First-principles data

crystal & symmetry & method & volume per atom [A^3/atom] \\
\hline
Th2N2Se & P-3m1 & mBEEF & 20.0 \\